Calculated properties

## a bilayer of MoSSe (S-Mo-Se from the bottom) on MoSSe (Se-Mo-S from the bottom) in AbA BcB stacking, under a vertical pressure of 2 GPa, sites lettered from the bottom, anions in capitals
optB86b-vdW results
remark: not checked against measurements; sensitive to the choice of valence shells
interlayer spacing between the facing atomic planes: 2.796 Å

## In₂SSe bilayer of GaSe-type layers in AbbA BccB stacking, the lower layer Se-In-In-S and the upper S-In-In-Se from the bottom, anion positions in capital letters, lowest atomic plane first
r²SCAN+rVV10 results
remark: not checked against measurements
interlayer spacing between the facing atomic planes: 2.974 Å
electrostatic potential step (vacuum above minus below): 34.2 mV
interlayer shear mode of rigid layers: 15.1 cm-1
interlayer breathing mode of rigid layers: 24.9 cm-1
mean electrostatic potential at the upper layer's atoms minus the lower's: 33.0 mV
electron transfer from the lower layer to the upper: -0.31 ×10¹² cm⁻²